Simulation summary

PBEsol+SOC run on orthorhombic CrPd₂Ni₃P₃ (Amm2, #38) (remark: doubtful: it includes the strain energy of another functional's geometry) finished: alloy formation enthalpy from the P6̄2m parent compounds PdNiP and CrNiP = -26.19 meV atom⁻¹